Y₁₂Cu₆Sn in Im-3
functional: r²SCAN
average Bader volume per Y atom: 21.0 Å3
average Bader volume per Cu atom: 28.1 Å3
average Bader volume per Sn atom: 49.9 Å3

MgPd₁₄Pt in P4/mmm
functional: r²SCAN
N_4d(E_F) of Pd in states/(eV·Pd atom): 1.22
N_5d(E_F) of Pt in states/(eV·Pt atom): 1.32